Q: What does ωB97M-V/SMD//B3LYP-D4 with no outer waters give for [Fe(C3H2O4)(H2O)4] dissolved in water (octahedral, quintet, ligand bound by 2 carboxyl O; ligand, in any protonation state: malonate)?
A: The minimum Wiberg bond order between Fe and a carboxyl O of the ligand is 0.18, the max WBI(Fe–O_carboxyl) is 0.24, the lowest Fe–O(H2O) WBI is 0.14 and the largest Fe–water Wiberg bond order is 0.15.